Simulation summary

Q: What does r²SCAN+rVV10 give for a metal-ferroelectric-metal stack of (111)-oriented Pca2_1 Hf0.5Zr0.5O2 and Rh(111) electrodes at zero bias (6 cation planes thick, ordered alloy, fcc Rh strained to fit the film, abrupt single-domain model, polarization counted from cubic fluorite, at the interface that the polarization points away from) (remark: not checked against measurements)?
A: The number of contacts from film Hf to electrode Rh, normalized by interface area is 15.5 per nm², the minimum d(Hf–Rh) across the interface (film Hf, electrode Rh) is 2.94 Å and the average Hf(film)–Rh(electrode) bond length is 3.39 Å.